{"compound": "ClHfN2Y", "space_group": "P3m1", "method": "r2SCAN", "net magnetic moment [μB per atom]": 0.00}
{"compound": "B2Cu2KLaSe6", "space_group": "P-3", "method": "HSE06", "net magnetic moment [μB per atom]": 0.00}